Computed values

vdW-DF-cx run on Li₂PtH₂ (I4/mmm, #139) finished: volumetric mass density = 7.12 g/cm³, formation energy with respect to competing phases = -15 meV atom⁻¹, density of states at the Fermi level = 0.09 per eV per atom
r²SCAN run on MgRhBi (F4̄3m, #216) finished: volumetric mass density = 8.70 g/cm³, formation energy with respect to competing phases = 34 meV atom⁻¹, cohesive energy = 3.49 eV per atom, density of states at the Fermi level = 0.59 per eV per atom